Simulation summary

an adlayer of atomic B on Rh(100), 1.16 nm² cell | RPBE//rev-vdW-DF2 (remark: the surface itself rearranges; may be far too high, as forms that rebuild the surface were set aside; the thin slab's top layer has slid) | average formation energy per adsorbate at a coverage of 16.3 nm⁻², relative to gas-phase BH₃ and H₂: -1.68 eV | average formation energy per adsorbate at a coverage of 19.8 nm⁻², relative to gas-phase BH₃ and H₂: -1.61 eV | average formation energy per adsorbate at a coverage of 20.7 nm⁻², relative to gas-phase BH₃ and H₂: -1.57 eV
adlayer of OH on the Al-terminated (100) surface of NiAl, 1.0 nm² of surface per periodic cell | rev-vdW-DF2 (remark: not checked against measurements) | average formation energy per adsorbate at a coverage of 1.0 nm⁻², relative to gas-phase H₂O and H₂: -1.89 eV | average formation energy per adsorbate at a coverage of 4.0 nm⁻², relative to gas-phase H₂O and H₂: -1.92 eV | average formation energy per adsorbate at a coverage of 6.0 nm⁻², relative to gas-phase H₂O and H₂: -1.90 eV | average formation energy per adsorbate at a coverage of 8.0 nm⁻², relative to gas-phase H₂O and H₂: -1.82 eV | average formation energy per adsorbate at a coverage of 10.0 nm⁻², relative to gas-phase H₂O and H₂: -1.79 eV | average formation energy per adsorbate at a coverage of 12.1 nm⁻², relative to gas-phase H₂O and H₂: -1.78 eV
an adlayer of Me-amd on Al/Cu-terminated θ-CuAl2(101), 1.88 nm² cell, Me-amd: N,N'-dimethylacetamidinate | r2SCAN+rVV10//rev-vdW-DF2 (remark: not checked against measurements) | average formation energy ΔE_form per adsorbed species at 0.5 adsorbates/nm², with gaseous CH₄, NH₃ and H₂ as references: 3.35 eV | average formation energy ΔE_form per adsorbed species at 1.1 adsorbates/nm², with gaseous CH₄, NH₃ and H₂ as references: 3.37 eV | average formation energy ΔE_form per adsorbed species at 2.1 adsorbates/nm², with gaseous CH₄, NH₃ and H₂ as references: 3.44 eV | average formation energy ΔE_form per adsorbed species at 2.7 adsorbates/nm², with gaseous CH₄, NH₃ and H₂ as references: 3.55 eV | average formation energy ΔE_form per adsorbed species at 3.2 adsorbates/nm², with gaseous CH₄, NH₃ and H₂ as references: 3.64 eV
acac overlayer on the mixed Al/Ru termination of RuAl(110), 1.01 nm² cell, acac: acetylacetonate | RPBE//rev-vdW-DF2 (remark: not checked against measurements; the surface itself rearranges) | average formation energy ΔE_form per adsorbed species at 4.9 adsorbates/nm², with gaseous CH₄, H₂O and H₂ as references: 7.44 eV
atomic oxygen adsorbed on ZrAl₃(110) (D0_23 structure, Al termination), 1.47 nm² of surface per periodic cell | rev-vdW-DF2 (remark: not checked against measurements; lies above a mixture of thinner and denser layers in rev-vdW-DF2) | average formation energy per adsorbate with respect to O₂ gas, 4.1 adsorbates/nm²: -4.33 eV | average formation energy per adsorbate with respect to O₂ gas, 6.1 adsorbates/nm²: -4.32 eV
an adlayer of NH2 on Ir(100), 1.19 nm² cell | rev-vdW-DF2 | average formation energy per adsorbate at a coverage of 0.8 nm⁻², relative to gas-phase NH₃ and H₂: -1.09 eV | average formation energy per adsorbate at a coverage of 3.4 nm⁻², relative to gas-phase NH₃ and H₂: -1.04 eV | average formation energy per adsorbate at a coverage of 5.0 nm⁻², relative to gas-phase NH₃ and H₂: -0.96 eV | average formation energy per adsorbate at a coverage of 6.7 nm⁻², relative to gas-phase NH₃ and H₂: -0.89 eV | average formation energy per adsorbate at a coverage of 7.6 nm⁻², relative to gas-phase NH₃ and H₂: -0.76 eV | average formation energy per adsorbate at a coverage of 8.4 nm⁻², relative to gas-phase NH₃ and H₂: -0.64 eV
adlayer of N(CH₃)₂ on the Al-terminated (101̄1) surface of Ni₂Al₃, 1.21 nm² of surface per periodic cell | RPBE//rev-vdW-DF2 (remark: not checked against measurements; the surface itself rearranges; may be far too high, as forms that rebuild the surface were set aside) | average formation energy ΔE_form per adsorbed species at 6.6 adsorbates/nm², with gaseous CH₄, NH₃ and H₂ as references: 3.18 eV
adlayer of acac on Al/Cu-terminated η2-CuAl(001) (axes b < c < a), 1.48 nm² cell, acac: acetylacetonate | RPBE//rev-vdW-DF2 (remark: not checked against measurements) | average formation energy ΔE_form per adsorbed species at 0.7 adsorbates/nm², with gaseous CH₄, H₂O and H₂ as references: 4.69 eV | average formation energy ΔE_form per adsorbed species at 1.4 adsorbates/nm², with gaseous CH₄, H₂O and H₂ as references: 4.80 eV | average formation energy ΔE_form per adsorbed species at 2.0 adsorbates/nm², with gaseous CH₄, H₂O and H₂ as references: 4.87 eV | average formation energy ΔE_form per adsorbed species at 2.7 adsorbates/nm², with gaseous CH₄, H₂O and H₂ as references: 4.98 eV | average formation energy ΔE_form per adsorbed species at 3.4 adsorbates/nm², with gaseous CH₄, H₂O and H₂ as references: 5.35 eV | average formation energy ΔE_form per adsorbed species at 4.1 adsorbates/nm², with gaseous CH₄, H₂O and H₂ as references: 6.08 eV